{"formula": "triclinic Ag2AlGaSSe3", "sg": "P1", "xc": "DFT (r2SCAN)", "onset of strong absorption (10 per μm) [eV]": 2.765, "reflectance at 589 nm [%]": 23.44, "refractive index at 589 nm": 2.866, "extinction coefficient at 589 nm": 0.168, "refractive index at 193 nm": 2.347, "extinction coefficient at 193 nm": 1.798}